First-principles data

HSE06 run on Ta3MnRu2, (110) film, about 9 Å thick finished: work function = 4.8 eV
PET-OMat-S (machine-learned potential) run on Au6In2Pd in C2/m, #12 finished: heat of formation = -0.2 eV/atom
PBEsol run on Ge2PdPt3 in Pmc2_1, #26, (110) slab, 9.9 Å thick film finished: computed band-gap energy = 0.0 eV
HSE06 run on AsCrPd in Pnma, #62, (010) slab, 5.7 Å thick film finished: net magnetization = 1.2 μB per atom
LDA run on Ba2Nb5O9 in P4/mmm, #123 finished: near-Fermi-level density of states (DOS, window half-width ≈ 0.4 eV) = 0.204 states/eV per atom
HSE06 run on AgCu2Mg in I-4m2, #119, (100) slab, 9.6 Å thick film finished: computed band-gap energy = 0.0 eV
DD-r2SCANH run on AlGeP in P3m1, #156, Sn dopant on a Ge site (Sn_Ge) (next to 1 Al and 3 Ge), substitution level 1/8 finished: computed largest energy gap near the Fermi level = 1.054 eV, computed energy of the lowest unoccupied state relative to the highest occupied state = 1.054 eV
PET-OMAD-S (machine-learned potential) run on Cs2S4Sn2Sr in C2/m, #12, Al dopant on a Sn site (Al_Sn), substitution level 1/6 finished: substitution energy E_sub = -0.5 eV
PBEsol run on As2BiLi12P in Imm2, #44 finished: alloy formation enthalpy from the P-6m2 parent compounds Li6AsBi and Li6AsP = 4.365 meV per atom
r2SCAN run on KLiO in Cmce, #64 finished: volume per atom = 15 Å³ per atom
LDA run on Mo3Se8Ti in P-6m2, #187, neutral interstitial H (H_i), 36-atom supercell finished: near-Fermi-level density of states (DOS, window half-width ≈ 0.4 eV) = 0.204 states/eV per atom
r2SCAN+D3(BJ) run on Y2ScZr3N6 in C2/m, neutral Zr-on-Y antisite, 36-atom cell finished: near-Fermi-level density of states (DOS, window half-width ≈ 0.4 eV) = 0.228 states/eV per atom
PBEsol+DMFT run on AuCoNSr2 in P4/mmm, #123 finished: largest local d moment surviving at long times in the paramagnet = 0.818 μB, largest equal-time local magnetic moment of any d shell = 1.668 μB
HSE06+D3(BJ) run on CaI6Th in C2/m, #12, 2D form, 2 layers thick finished: computed band-gap energy = 3.6 eV
r2SCAN run on CoGa2 in Fddd, #70, (010) slab, 8.7 Å thick film finished: mean nearest-neighbour distance = 2.376 Å, slab thickness between the outermost nuclei = 8.052 Å, shortest interatomic distance = 2.301 Å
r2SCAN run on As3WY in P2_1/m, #11 finished: lattice parameter a = 7.364 Å, lattice constant b = 4.278 Å, c lattice constant = 10.06 Å, ρ = 5.481 g/cm³, mean nearest-neighbour distance = 2.497 Å, ∠(a, c) of the conventional cell = 108.0 °
HSE06 run on AsISr2 in R-3m, #166 finished: volume per atom = 36 Å³ per atom
r2SCAN run on HgO8Sr4Zn3 in R-3m, #166 finished: volume per atom = 19 Å³ per atom
r2SCAN run on tantalum dihydride (TaH2) in Fm-3m, #225, (111) slab, 5.2 Å thick film finished: surface energy = 1.2 J/m2
HISS+SOC run on AsBr6CdTl in P312, #149, (11-20) slab, 6.9 Å thick film finished: ionization energy = 7.6 eV
PBEsol run on Fe2Pd3Ni in C2/m finished: volume per atom = 13 Å³ per atom
MACE-MPA-0 (machine-learned potential) run on Mo2RuV3 in P4/mmm, #123 finished: Hill-averaged shear modulus G_H = 90.89 GPa, VRH-averaged elastic modulus E = 245.7 GPa, C11 = 450.1 GPa, C12 = 194.5 GPa, C13 = 180.8 GPa, C33 = 469.6 GPa
PET-OMAD-S (machine-learned potential) run on NbSbZr in I4/mmm, #139, (001) slab, 22.3 Å thick film finished: surface energy = 0.9 J/m2
PET-OMat-S (machine-learned potential) run on B8CrNb in C2/m, #12 finished: heat of formation = -0.1 eV/atom